Calculated properties

## Sr3As2S6 [C2/c]
r2SCAN, over all directions results
effective mass of electrons: 0.77 mₑ

## InVI3 [Cmcm]
r2SCAN+U, without spin-orbit coupling, over all directions results
effective mass of electrons: 4.37 mₑ

## Ga2Ge2O7 [P21/c]
r2SCAN, without spin-orbit coupling, over all directions results
effective mass of electrons: 0.32 mₑ

## Mg7Br12 [R-3]
r2SCAN+rVV10 results
effective mass of electrons: 2.58 mₑ

## ordered Cd0.8Zn0.2S [R3m]
r2SCAN, without spin-orbit coupling, over all directions results
effective mass of electrons: 0.17 mₑ

## CaMg2Mn2(CN2)5 [P-1]
r2SCAN+rVV10 results
effective mass of electrons: 1.80 mₑ

## ordered Mg0.5Zn0.5O [Pmc21]
r2SCAN+rVV10 results
effective mass of electrons: 0.31 mₑ

## ZnAl2As2Te [Cmc21]
r2SCAN, without spin-orbit coupling, over all directions results
effective mass of electrons: 0.27 mₑ

## BaGeSiO5 [P212121], carriers: electrons
HSE06 with spin-orbit coupling where it matters, over all directions results
effective mass of electrons: 0.52 mₑ

## LiZn2BS4 [Pna21]
r2SCAN results
effective mass of electrons: 0.31 mₑ

## SrCu2GeSe4 [Ama2]
r2SCAN, without spin-orbit coupling, over all directions results
effective mass of electrons: 0.59 mₑ

## ZnBe4S5 [Cmc21]
r2SCAN, without spin-orbit coupling, over all directions results
effective mass of electrons: 0.53 mₑ

## Mg35Mn4GeO40 [Cm]
r2SCAN+U, without spin-orbit coupling, over all directions results
effective mass of electrons: 15.63 mₑ

## Zn2Be4SeS5 [Cm], carriers: electrons
HSE06 with spin-orbit coupling where it matters, over all directions results
effective mass of electrons: 0.38 mₑ

## zinc aluminum sulfide [I-4]
r2SCAN, without spin-orbit coupling, over all directions results
effective mass of electrons: 0.46 mₑ

## 14H-SiC [P3m1]
r2SCAN, without spin-orbit coupling, over all directions results
effective mass of electrons: 0.50 mₑ
experimental value: SiC (α, P63mc): electron mass 0.6 m_e (averaged effective mass)